Calculated properties

- Ge3CO8 in Cmmm, No. 65: GGA-PBEsol density 5.641 g/cm³, mean distance to the nearest neighbour 1.756 Å, lattice constant a 6.173 Å, lattice constant b 6.245 Å, lattice constant c 5.466 Å, mean distance from the Ge site to its 6 nearest neighbours 1.896 Å
- InGaAsBi in Pmm2, No. 25, -2.4% equibiaxial strain in (100): PET-MAD-S 1.6 (machine-learned potential) energy relative to the unstrained cell 9.914 meV/atom, mean in-plane stress, positive in tension -2.196 GPa
- VHfO4 in Cmmm, No. 65, 8 GPa: PBE+U magnetic moment 0.17 μB/atom
- Mo4Se4TeS3 in Cm, No. 8, uniaxial strain ε = +3% along [100]: PET-OMAD-S+D3(BJ) (machine-learned potential) volume 18.8 Å³/atom
- Pb2YNbO6 in Fm-3m: MACE-MPA-0 (machine-learned potential) (remark: without LO-TO splitting) highest zone-center phonon 805 cm-1
- Ru2NbTa in I4/mmm, No. 139: PET-MAD-S 1.6 (machine-learned potential) (remark: doubtful: it relaxed to a cell whose proportions differ from the given one's by over 8%) shear modulus (Hill average) 48.66 GPa, Young's modulus (Hill average) 135.3 GPa, elastic constant C11 283.6 GPa, elastic constant C12 146.0 GPa, elastic constant C13 185.9 GPa, elastic constant C33 239.6 GPa
- w-boron nitride in P63mc, No. 186, +1.5% equibiaxial strain in (0001): GFN1-xTB (tight binding) lowest optical phonon at the zone centre (negative if imaginary) 452.6 cm⁻¹
- molybdenum disulfide (MoS2), freestanding sheet, constrained to the MoSe2 lattice: HSE electron affinity 4.82 eV